{"formula": "zircon (ZrSiO4)", "case": "(V_O + H_i) complex, charge 0, spin 1/2, about Cs symmetry, nucleus: Zr with 7 O at 2.09 to 2.30 Å and 1 H at 2.36 Å, 3.76 Å from the atom with the most spin", "xc": "r²SCAN on HSE06 geometries", "remark": "hardly checked against measurements for such a metal; this charge is never the stable one; the orbital term is left out, and may be large; the isotropic part lacks core polarization; in a test radical the isotropic part was over 25% off the all-electron value", "axial ⁹¹Zr hyperfine coupling b (A∥ = a + 2b) [MHz]": 7.33}
{"formula": "monoclinic ZrO2", "sg": "P21/c", "case": "N on O's site next to Si on Zr's site, charge +2, spin 1/2, on the O site with 3 Zr at a mean 2.09 Å, about C1 symmetry, nucleus: Zr with 6 O at 2.05 to 2.28 Å and 1 N at 2.24 Å, 2.24 Å from the atom with the most spin", "xc": "r²SCAN on HSE06 geometries", "remark": "the isotropic part lacks core polarization; in a test radical the isotropic part was over 25% off the all-electron value", "axial ⁹¹Zr hyperfine coupling b (A∥ = a + 2b) [MHz]": 0.68}
{"formula": "HfZrO4 (hafnium zirconate)", "sg": "Pc, monoclinic", "case": "(La_Hf + H_i) complex, polar orthorhombic phase, Hf and Zr in alternate (001) planes, charge +1, spin 1/2, about C1 symmetry, nucleus: Zr with 7 O at 2.02 to 2.30 Å, 4.01 Å from the atom with the most spin", "xc": "PBEsol on HSE06 geometries", "remark": "a lower, rearranged state exists; the isotropic part lacks core polarization", "axial ⁹¹Zr hyperfine coupling b (A∥ = a + 2b) [MHz]": -5.83}